Computed values

pristine TiN(100), tricarbonyl(trimethylenemethane)ruthenium adsorbed on a full inhibitor layer of octylphosphonic acid (bound by OctPO3H2 → PC8H18O3* + ½ H2; 5.0 per nm²), 1.78 nm² cell by optB88-vdW//r2SCAN+rVV10 (remark: not checked against measurements) -> molecular adsorption energy (negative if bound) -0.54 eV
amorphous Al2O3 with 7.2 OH per nm², Mo(CO)6 adsorbed on a full inhibitor layer of butyltrihydroxysilane (bound by Si(nBu)(OH)3 + OH* → SiC4H11O3* + H2O; 3.6 per nm²), 1.11 nm² cell by r2SCAN+rVV10 (remark: not checked against measurements; one patch of a glass that a learned potential made; the reference layer relaxed to a lower form; the slab has a lower form) -> molecular adsorption energy (negative if bound) -0.52 eV
amorphous WO$_{3}$ with 4.1 OH/nm² (model of the native oxide on W), dicarbonyl(methylcyclopentadienyl)(nitrosyl)molybdenum adsorbed, 1.46 nm² cell by HSE06-D3(BJ)//r2SCAN+rVV10 (remark: not checked against measurements; one patch of a glass that a learned potential made) -> molecular adsorption energy (negative if bound) -0.75 eV
amorphous SiO$_{2}$ surface bearing 4.1 OH groups per nm², Mo(CO)6 adsorbed on a full inhibitor layer of (dimethylamino)dimethyl(octyl)silane (bound by SiMe2(nOct)(NMe2) + H* → SiC10H23* + C2H7N; 2.8 per nm²), less one molecule per cell,, 1.45 nm² cell by rev-vdW-DF2//r2SCAN+rVV10 (remark: not checked against measurements; a better pose may have been missed; one patch of a glass that a learned potential made; the reference layer relaxed to a lower form; the slab has a lower form) -> molecular adsorption energy (negative if bound) -0.47 eV
β-Si3N4(0001) with 6.0 OH and 6.0 NH per nm², carrying the product of O-H* + Ru(EtCp)(dmpd) → O-Ru(EtCp)* + Hdmpd, H2 adsorbed, 1.50 nm² cell by r2SCAN+rVV10 (remark: not checked against measurements; includes a rearrangement of the surface; the reference surface relaxed to a lower form; the slab has a lower form) -> molecular adsorption energy (negative if bound) -0.58 eV
Rh (111), bare, tetrakis(dimethylamido)hafnium adsorbed on a full inhibitor layer of butanethiol (bound by BuSH → C4H9S* + ½ H2; 7.0 per nm²), less one molecule per cell,, 0.99 nm² cell by optB88-vdW//r2SCAN+rVV10 (remark: not checked against measurements; its electronic state is in doubt; r2SCAN+rVV10's magnetism here may be an artefact; the reference layer relaxed to a lower form) -> molecular adsorption energy (negative if bound) -0.89 eV
Cu (111), bare, HfCl4 adsorbed on a full inhibitor layer of phenylphosphonic acid (bound by PhPO3H2 → PC6H6O3* + ½ H2; 4.7 per nm²), 1.48 nm² cell by optB88-vdW//r2SCAN+rVV10 (remark: not checked against measurements) -> molecular adsorption energy (negative if bound) -0.51 eV
bare amorphous HfO2, MoO2Cl2 adsorbed on a full inhibitor layer of aniline (bound by aniline → C6H6N* + H*; 1.7 per nm²), less one molecule per cell,, 1.19 nm² cell by HSE06-D3(BJ)//r2SCAN+rVV10 (remark: not checked against measurements; one patch of a glass that a learned potential made; the reference layer relaxed to a lower form) -> molecular adsorption energy (negative if bound) -2.62 eV
hydroxylated h-La$_{2}$O$_{3}$(0001) with 10.0 OH nm⁻², MoCl5 adsorbed on a full inhibitor layer of aniline (bound by aniline + OH* → C6H6N* + H2O; 3.3 per nm²), less one molecule per cell,, 1.20 nm² cell by r2SCAN+rVV10 (remark: not checked against measurements; the adsorbed precursor is ionized, so this holds only at about one per cell; the slab has a lower form; the surface has many forms, and lower ones may exist) -> molecular adsorption energy (negative if bound) -1.53 eV
W (110), bare, tetrakis(ethylmethylamido)hafnium adsorbed on a full inhibitor layer of aniline (bound by aniline → C6H6N* + ½ H2; 2.7 per nm²), 1.48 nm² cell by rev-vdW-DF2//r2SCAN+rVV10 (remark: not checked against measurements) -> molecular adsorption energy (negative if bound) -0.88 eV
amorphous MoO$_{3}$ surface bearing 4.1 OH groups per square nanometer, a model of the native oxide on Mo metal, MoCl5 adsorbed on a full inhibitor layer of pyridine (bound by pyridine → C5H4N* + H*; 2.0 per nm²), less one molecule per cell,, 1.46 nm² cell by HSE06-D3(BJ)//r2SCAN+rVV10 (remark: not checked against measurements; its electronic state is in doubt; one patch of a glass that a learned potential made) -> molecular adsorption energy (negative if bound) -1.92 eV
Ru (0001), bare, bis(ethylcyclopentadienyl)ruthenium adsorbed on a full inhibitor layer of imidazole (bound by imidazole → C3H3N2* + ½ H2; 4.4 per nm²), 1.57 nm² cell by optB88-vdW//r2SCAN+rVV10 (remark: not checked against measurements) -> molecular adsorption energy (negative if bound) -0.96 eV